compound	symmetry	functional	result
tetragonal LiNb2O12Sr4Ta	I4/mmm, tetragonal	HSE06	density 5.866 g/cm³; mean distance to the nearest neighbour 2.128 Å; lattice constant a 8.030 Å; lattice constant c 8.045 Å; mean distance from Ta to its 6 nearest neighbours 1.973 Å; mean distance from Nb to its 6 nearest neighbours 1.970 Å
triclinic Fe3Ga2Ru	P1, triclinic	r2SCAN	density 8.683 g/cm³; mean distance to the nearest neighbour 2.522 Å; lattice constant a 5.150 Å; lattice constant b 5.160 Å; lattice constant c 6.296 Å; mean distance from Fe to its 10 nearest neighbours 2.599 Å
monoclinic Al7As6B2InN4	Pm, monoclinic	PBEsol	density 4.419 g/cm³; mean distance to the nearest neighbour 2.043 Å; lattice constant a 5.724 Å; lattice constant b 3.259 Å; lattice constant c 16.75 Å; β of the conventional cell 92.12 °
cubic ordered Mg0.75Cd0.25Te	Pm-3m, cubic	r2SCAN	density 5.378 g/cm³; mean distance to the nearest neighbour 2.994 Å; lattice constant a 5.989 Å; mean distance from Cd to its 6 nearest neighbours 2.994 Å; mean distance from Mg to its 6 nearest neighbours 2.994 Å
orthorhombic C5NZr8	Immm, orthorhombic	r2SCAN	density 6.460 g/cm³; mean distance to the nearest neighbour 2.300 Å; lattice constant a 6.646 Å; lattice constant b 6.686 Å; lattice constant c 9.299 Å; mean distance from N to its 6 nearest neighbours 2.287 Å
triclinic BiLa4Sb2Te	P-1, triclinic	r2SCAN	density 6.665 g/cm³; mean distance to the nearest neighbour 3.265 Å; lattice constant a 9.281 Å; lattice constant b 9.282 Å; lattice constant c 9.283 Å; mean distance from Sb to its 6 nearest neighbours 3.268 Å
trigonal In2O6SiSn	P31m, trigonal	HSE06	density 5.099 g/cm³; mean distance to the nearest neighbour 1.877 Å; lattice constant a 5.343 Å; lattice constant c 6.223 Å; mean distance from Si to its 3 nearest neighbours 1.635 Å; mean distance from Sn to its 3 nearest neighbours 2.002 Å
hexagonal AsCa6Cu6P3Sb2	P-6, hexagonal	r2SCAN	density 4.987 g/cm³; mean distance to the nearest neighbour 2.692 Å; lattice constant a 6.845 Å; lattice constant c 8.479 Å; mean distance from As to its 9 nearest neighbours 2.850 Å; mean distance from P to its 9 nearest neighbours 2.793 Å
orthorhombic B2CoFe	Amm2, orthorhombic	PBEsol	density 7.422 g/cm³; mean distance to the nearest neighbour 1.957 Å; mean distance from Fe to its 7 nearest neighbours 2.099 Å; mean distance from Co to its 7 nearest neighbours 2.096 Å
orthorhombic Ga4IrLa2MgRh2	I2_12_12_1, orthorhombic	r2SCAN	density 8.289 g/cm³; mean distance to the nearest neighbour 2.689 Å; lattice constant a 5.922 Å; lattice constant b 5.924 Å; lattice constant c 22.36 Å; mean distance from Ir to its 5 nearest neighbours 2.547 Å
tetragonal AgAl3In2Se8	P-4, tetragonal	r2SCAN	density 4.675 g/cm³; mean distance to the nearest neighbour 2.429 Å; lattice constant a 5.655 Å; lattice constant c 11.67 Å; mean distance from In to its 4 nearest neighbours 2.618 Å; mean distance from Al to its 4 nearest neighbours 2.408 Å
tetragonal AgAsLiMnTe4	I-4, tetragonal	PBEsol	density 5.271 g/cm³; mean distance to the nearest neighbour 2.638 Å; lattice constant a 6.325 Å; lattice constant c 11.89 Å; mean distance from Li to its 4 nearest neighbours 2.701 Å; mean distance from Mn to its 4 nearest neighbours 2.590 Å
Ta3NbN4O4	Cm	r2SCAN	density 7.742 g/cm³; mean distance to the nearest neighbour 1.944 Å; lattice constant a 13.07 Å; lattice constant b 3.862 Å; lattice constant c 6.741 Å; β of the conventional cell 107.7 °
Fe5As4	Imm2	r2SCAN	density 7.285 g/cm³; mean distance to the nearest neighbour 2.453 Å; lattice constant a 3.749 Å; lattice constant b 10.35 Å; lattice constant c 6.799 Å; mean distance from As to its 7 nearest neighbours 2.536 Å
monoclinic ordered Hf1.25Zr0.75N	Cm, monoclinic	r2SCAN	density 10.68 g/cm³; mean distance to the nearest neighbour 2.257 Å; lattice constant a 11.25 Å; lattice constant b 6.496 Å; lattice constant c 5.201 Å; β of the conventional cell 90.04 °
orthorhombic Hf3NiO	Cmcm, orthorhombic	r2SCAN	density 13.14 g/cm³; mean distance to the nearest neighbour 2.341 Å; lattice constant a 3.297 Å; lattice constant b 10.81 Å; lattice constant c 8.650 Å; mean distance from O to its 6 nearest neighbours 2.275 Å
monoclinic MoSe5Te3VW2	Pm, monoclinic	r2SCAN+D3(BJ)	density 7.997 g/cm³; mean distance to the nearest neighbour 2.554 Å; lattice constant a 5.872 Å; lattice constant b 3.392 Å; lattice constant c 13.47 Å; β of the conventional cell 90.35 °
tetragonal Ca4Ge3SiSr4	I4mm, tetragonal	r2SCAN	density 3.315 g/cm³; mean distance to the nearest neighbour 3.070 Å; lattice constant a 7.001 Å; lattice constant c 15.47 Å; mean distance from Ge to its 5 nearest neighbours 3.059 Å; mean distance from Si to its 5 nearest neighbours 3.055 Å
monoclinic Co3Pd3V4	Pm, monoclinic	PBEsol	density 9.306 g/cm³; mean distance to the nearest neighbour 2.528 Å; mean distance from Co to its 12 nearest neighbours 2.598 Å; mean distance from Pd to its 12 nearest neighbours 2.611 Å
orthorhombic Cd2Cs3RbSn2Te8	P222, orthorhombic	HSE06	density 5.079 g/cm³; mean distance to the nearest neighbour 3.040 Å; lattice constant a 7.573 Å; lattice constant b 9.199 Å; lattice constant c 9.232 Å; mean distance from Rb to its 10 nearest neighbours 3.891 Å
Nb4Mo3WB4	Cm	r2SCAN	density 9.518 g/cm³; mean distance to the nearest neighbour 2.262 Å; lattice constant a 6.511 Å; lattice constant b 6.345 Å; lattice constant c 7.662 Å; β of the conventional cell 102.2 °
Cd3AlGa2Bi3Te3	Cm	r2SCAN	density 6.234 g/cm³; mean distance to the nearest neighbour 2.738 Å; lattice constant a 7.866 Å; lattice constant b 13.62 Å; lattice constant c 7.969 Å; β of the conventional cell 109.2 °
triclinic AlGaLi2Se2Te2	P1, triclinic	PBEsol	density 4.163 g/cm³; mean distance to the nearest neighbour 2.503 Å; lattice constant a 7.066 Å; lattice constant b 7.067 Å; lattice constant c 8.651 Å; mean distance from Te to its 4 nearest neighbours 2.667 Å
Pb2Sn2Se3Te	Amm2	r2SCAN+rVV10	density 7.368 g/cm³; mean distance to the nearest neighbour 2.816 Å; lattice constant a 8.772 Å; lattice constant b 4.326 Å; lattice constant c 12.07 Å; mean distance from Se to its nearest neighbour 2.733 Å